Computed values

crystal & symmetry & system & method & remark & result & experiment \\
\hline
(0001) 2H-Ag surface & - & slab thickness = 11.8 Å & EAM (force field) & - & specific surface energy 0.62 J m-2 & Ag (Fm-3m): mean surface energy 1.14 J/m² (crystal-vapour) \\
ordered BiSbSe$_{1.5}$Te$_{1.5}$ & Cm & - & SevenNet-l3i5+D3(BJ) (machine-learned potential) & - & isotropic shear modulus μ (Hill approximation) 15.46 GPa; Young's modulus E in the Hill approximation 40.83 GPa; ν$_{H}$ 0.321 & - \\
ω-Zr & P6/mmm & - & AM05 & - & calculated band gap 0.00 eV & band gap 0 eV (ω, a metal, no gap) \\
(11$\bar{2}$0) CuPt-ordered InP$_{0.5}$As$_{0.5}$ surface & - & slab thickness = 6.3 Å & GGA-PBE & doubtful: it includes the strain energy of another functional's geometry & specific surface energy 0.54 J m-2 & - \\